Computed values

gas-phase reaction GaH(NMe2)2 → GaH(NMe2) + NMe2 by CCSD(T)//PBE0-D3(BJ) (remark: not checked against measurements) → BDE at 298 K 323.4 kJ/mol
Cl-for-O substitution in amorphous Ga-Zn oxide with 2 Ga to every 1 Zn, at an O site originally bonded to Ga at 1.82 Å, Ga at 1.84 Å, Zn at 1.95 Å, Fermi level at the conduction band minimum, against ½Cl2 and ½O2 by r²SCAN (remark: a learned potential made the glass; not checked against measurements; one site in one model; includes a lasting rearrangement of the glass) → ΔE_f (charge +1) 2.60 eV, ΔE_f (charge -1) 3.77 eV
CH2OH* → HCHO* + H* on Mo(111) by rev-vdW-DF2 (remark: this method missed its lab check) → reaction barrier measured from the adsorbed reactant 0.44 eV
freestanding AlN thin film with (10-10) orientation and 5 cation layers derived from the wurtzite structure (P63mc), bare by one-shot HSE06 on r2SCAN+rVV10 orbitals and geometries (remark: not checked against measurements; the k-mesh can miss a band edge) → energy from the valence band maximum to the vacuum level (average of both surfaces) 6.63 eV, χ (mean of both faces) 2.32 eV, theoretical band gap (counting any surface states) 4.31 eV
model Ru native oxide: disordered RuO2 overlayer on Ru(0001), 3.8 OH per nm², reaction SiMe2(NMe2)2 → SiMe2(NMe2)* + NMe2* (SiMe2(NMe2)2 = bis(dimethylamino)dimethylsilane), 1.57 nm² cell, gas at 10 Pa by transition-state theory on r2SCAN+rVV10 (remark: this method missed its lab check on sticking probabilities; includes a change of the surface's moments; includes a rearrangement of the surface; one patch of a glass that a learned potential made; with estimated vibrations) → log10(net TOF / s⁻¹) at 150 °C, without competing reactions -1.2, log10(net TOF / s⁻¹) at 250 °C, without competing reactions 0.1, log10(net TOF / s⁻¹) at 350 °C, without competing reactions -0.2, log10(net TOF / s⁻¹) at 450 °C, without competing reactions -0.5
orthorhombic Pca2_1 ZrO2 with Gd and Ce on 6.25% and 3.12% of the cation sites and compensating V_O on 1.56% of the O sites, stress-free, one quasi-random Zr29Gd2CeO63 cell, single domain, axis 1 the long one and 3 along the polarization as counted from fluorite by LDA (remark: not checked against measurements) → e33 -1.56 C m⁻², e31 -0.47 C m⁻², e32 -1.60 C m⁻², e15 0.00 C m⁻², e24 0.83 C m⁻²
gaseous RhCl4, name: rhodium tetrachloride by binary-encounter-Bethe (BEB) theory on Hartree-Fock orbitals with an ωB97M-V threshold (remark: not checked against measurements; its ionization threshold is unsure; Hartree-Fock's electronic state may differ from DFT's) → maximum total electron-impact ionization cross section 15.5 Å², incident electron energy at maximum ionization cross section 77 eV
diamond (C), substitutional Nb (Nb_C), in its lowest form at each charge by HSE06 → ε(+1/0) − E_VBM at ΔV/V = -1.5% (hydrostatic) 2.520 eV, ε(+1/0) − E_VBM at ΔV/V = +1.5% (hydrostatic) 2.455 eV, thermodynamic transition level +1/0 above the valence band edge for -2% biaxial strain on (001), in the most stable defect orientation 2.204 eV, thermodynamic transition level +1/0 above the valence band edge for +2% biaxial strain on (001), in the most stable defect orientation 2.043 eV, Fermi level above E_V at which the stable charge state changes between +1 and 0, for the lowest-energy defect orientation at -1% strain under uniaxial stress along [110] 2.492 eV, Fermi level above E_V at which the stable charge state changes between +1 and 0, for the lowest-energy defect orientation at +1% strain under uniaxial stress along [110] 2.491 eV
clean Ir(111), Zr atom (bonded to 4 N, and to 2 Ir of the surface) of intact adsorbed Zr(NMe2)4, coverage 0.98 per nm² by r2SCAN+rVV10 → distance from Zr to its nearest bonded N neighbour 2.07 Å, maximum bond distance r_max(Zr–N) 2.38 Å, Zr–Ir(surf) bond length 2.87 Å, height along the surface normal, measured from the adsorbate-free slab's topmost heavy atom 2.5 Å
isolated slab with 6 metal-atom layers built from bulk ferroelectric Pca21 ZrO2 in the (010) orientation, polar axis c, with 1 × (O replaced by 2 Cl) on each face per 27 Å² cell by HSE06 on r2SCAN+rVV10 geometries (remark: this method missed its lab check; the k-mesh can miss a band edge) → IE from the bulk valence band edge (two-face mean) 9.69 eV
Si, interstitial H atom next to substitutional Zn (H_i–Zn_Si), charge 0, spin 1/2, about C1 symmetry, nucleus: Si with 4 Si at 2.36 to 2.37 Å, 7.77 Å from the atom with the most spin by DD-PBE0 on HSE06 geometries (remark: probably depends on the cell's size; the isotropic part lacks core polarization) → Si-29 contact hyperfine constant -6.42 MHz, b(²⁹Si) (A∥ = a + 2b) -3.48 MHz
non-crystalline In–Ga–Zn oxide with [In]:[Ga]:[Zn] = 4:2:3, O atom (bonded to 3 In; 3.40 Å from the defect) at an O vacancy holding two H (charge +2; as one H on metal and a hydroxyl; the missing O was bonded to 4 In; nearest metals In at 2.1 Å, In at 2.3 Å, In at 2.6 Å, In at 2.6 Å and In at 3.3 Å) by LAK on r2SCAN geometries (remark: such values missed their lab check; a learned potential made the glass) → ¹⁷O quadrupolar coupling constant C_Q 3.95 MHz
Hf in place of one Mo atom 1.5 Å below the Si-terminated Mo3Si(110) surface by RPBE on rescaled rev-vdW-DF2 geometries (remark: the same calculation in rev-vdW-DF2 missed its lab check on pure metals) → substitution energy of Hf for Mo relative to bulk Hf and bulk Mo -0.14 eV, segregation energy E_seg with respect to the same type of site at a depth of 4.1 Å (negative if this site is favoured) -0.10 eV
Cu substituting for Al at the Σ5 (310)[001] symmetric tilt grain boundary in θ-CuAl2, substituting on the most compressed Al site, one antisite atom per 0.91 nm² by r²SCAN (remark: not checked against measurements) → bulk-to-segregation-site energy difference for the solute, substitutional in bulk CuAl2 as reference (negative = exothermic segregation) -0.58 eV
amorphous SiO2 with 4.1 OH per 100 Å² of surface, reaction [C2H3O2]* + HfCl4 → Cl* + [C2H3O2]HfCl3 at a full inhibitor layer of acetic acid (bound by AcOH + OH* → C2H3O2* + H2O; 3.4 per nm²), 1.45 nm² cell by rev-vdW-DF2//r2SCAN+rVV10 (remark: not checked against measurements; an unconfirmed saddle; one patch of a glass that a learned potential made; the slab has a lower form) → E_TS − E(separated reactants) 0.06 eV, surface reaction barrier starting from the adsorbed state 1.18 eV
Al3Nb (I4/mmm), V_Al–O complex, the lowest of the inequivalent Al sites, O next to 4 Al and 1 Nb by r²SCAN (remark: not checked against measurements; includes the vacancy's move to another kind of site) → interstitial O–vacancy binding energy without zero-point correction (positive = attractive) 0.61 eV, binding energy E_b between the vacancy and the O interstitial (zero-point vibrations included, positive if binding is favourable) 0.60 eV